Calculated properties

| crystal | system | method | remark | activation barrier (from the adsorbed state) [eV] | transition-state energy (relative to the separated reactants) [eV] |
|---|---|---|---|---|---|
| methylated amorphous SiO2 (a model of SiOCH), with 2.8 Si-CH3 and 1.4 OH per nm² | reaction O-H* + BuCCH → O-(BuCCH·H)* (BuCCH = 1-hexyne), 1.45 nm² cell | rev-vdW-DF2//r²SCAN+rVV10 | r2SCAN+rVV10 missed its lab check on barriers; one patch of a glass that a learned potential made; the slab may have a lower form | 1.90 | 1.17 |